Computed values

[LDA] Bi2Te3-type indium sesquitelluride, ultrathin sheet, 2 layers thick: work function = 5.40 eV
[LDA] triclinic ordered Sn0.25Ge0.375Si0.375 in P1, No. 1, bismuth atom occupying a tin lattice site (Bi_{Sn}) (next to 3 Si and 1 Sn), 1/8 substitution (remark: doubtful: it includes the strain energy of another functional's geometry): ΔE_sub = 0.98 eV
[PBE] ordered PtSe0.25S1.75, neutral selenium antisite on the sulfur site (Se_{S}) (site 3 of 3) in a sheet, 36-atom supercell (remark: doubtful): CBM depth below vacuum = 4.65 eV
[PBEsol] orthorhombic ZrNb2CN2 (0 1 0) surface in Immm, No. 71, 9.0 Å slab: surface energy γ = 1.50 J/m^2
[PBEsol] L10 MnGa in P4/mmm, (110) surface, 3.8 Å film (remark: doubtful: it includes the strain energy of another functional's geometry): surface energy γ = 1.81 J/m^2
[WC] monoclinic Cd6SSe5 in Cm, No. 8, chlorine atom occupying a selenium lattice site (Cl_{Se}) (site 2 of 5), 10% Cl substitution: computed width of the largest electronic gap close to EF = 0.447 eV, computed gap between the highest occupied and lowest unoccupied levels = 0.000 eV
[r2SCAN] diaspore (HAlO2) in Pnma, No. 62, (0 1 0)-oriented surface, 5.7 Å slab: ionization energy = 7.53 eV
[LDA] tetragonal ordered FeSe0.5Te0.5 in P4mm, No. 99, ultrathin sheet, 4 layers thick: magnetization M = 0.87 Bohr magnetons per atom
[PBE+D3(BJ)] In2SeS in Pmn21: computed lowest direct band-gap energy E_dir = 1.490 eV
[PBEsol+D3(BJ)] hexagonal close-packed elemental sodium (0001) surface, 6.2 Å slab: surface energy γ = 0.33 J/m^2; vs experimental value: Na (bcc, Im-3m): mean surface energy 0.273 J/m² (polycrystal, ultrasonic measurement)
[HSE06@PBE] rhombohedral germanium(II) telluride (11-20) surface, 8.4 Å slab: computed electronic band gap = 1.07 eV; vs experimental value: bulk GeTe (R3m): optical gap 0.8 eV (crystalline, approximate absorption edge, probably Burstein-shifted above the true gap)
[r2SCAN+D4] Th2Ga in I4/mcm, (100) surface, 11.2 Å film (remark: doubtful): DOS near EF (about ±0.2 eV) = 1.144 states/eV per atom
[GFN1-xTB (tight binding)] GeSi9 in I-4, neutral Ge-on-Si antisite (site 2 of 3), 40-atom cell: computed width of the largest electronic gap close to EF = 0.438 eV, computed gap between the highest occupied and lowest unoccupied levels = 0.438 eV
[PBEsol] orthorhombic MgCdZn2O4 in Amm2, No. 38: computed electronic band gap = 0.67 eV
[r2SCAN+SOC] hexagonal NaSrP in P-62m, No. 189: ΔEf = -0.99 eV/atom
[PBEsol+D3(BJ)] β-cristobalite silicon(IV) oxide in I-42d, No. 122, fluorine atom occupying an oxygen lattice site (F_{O}), 1/16 substitution: total spin moment per cell = 0.994 μ_B, maximum atom-resolved spin moment = 0.153 μ_B